[HSE06] HfSiO4 (space group I41/amd), La on Hf's site next to Y on Hf's site, in its lowest form at each charge (remark: not checked against measurements): (0/1-) acceptor level above the valence band = 0.50 eV, pressure coefficient of the (0/-1) charge transition level with respect to the valence band edge = -4 meV/GPa, d[EC − ε(0/-1)]/dP = 28 meV/GPa